DFT results

We ran PBEsol + harmonic transition-state theory on rescaled r2SCAN geometries and vibrations on diffusion of interstitial O in TaN (tantalum mononitride) (space group No. 187) (slowest axis, ∥ (001) plane) (remark: not checked against measurements; a lower path may have been missed; most of the impurity would be trapped at vacancies, so a measured diffusivity would be lower) and found that its log10 of the diffusivity in m²/s (100 °C) is -65.2, its log10 of the diffusivity in m²/s (400 °C) is -38.7, its log10 of the diffusivity in m²/s (800 °C) is -26.3, its activation energy of diffusion (Arrhenius slope at 400 °C) is 4.42 eV and its log10 of the diffusion prefactor D0 in m²/s (400 °C) is -5.6.

When the reaction Hf* + 2 B(CH3)3(g) → [2 B in Hf's place, with 2 CH3 adsorbed]* + Hf(CH3)4(g) at a top Hf atom (originally bonded to 6 O) on pristine monoclinic HfO₂(1̄11) (1.31 nm² surface cell) is calculated with RPBE//r2SCAN+rVV10 (remark: not checked against measurements), the reaction energy of the conversion is 3.49 eV.